{"formula": "gas-phase oxidative addition Ir(acac)(cod) + N2H4 → Ir(acac)(NH2)2(cod)", "case": "acac: acetylacetonate, cod: 1,5-cyclooctadiene", "xc": "r2SCAN-D4//ωB97X-D3(BJ)", "remark": "the same calculation in ωB97M-V missed its lab check on transition metals' reaction enthalpies", "ΔH_rxn at 298 K [kJ/mol]": -53.4}
{"formula": "reaction of Rh(CH3O)2Cl with CH3OH to form Rh(CH3O)3 and HCl in the gas phase", "xc": "CCSD(T)//ωB97X-D3(BJ)", "remark": "the same calculation in ωB97M-V missed its lab check on transition metals' reaction enthalpies", "ΔH_rxn at 298 K [kJ/mol]": 49.4}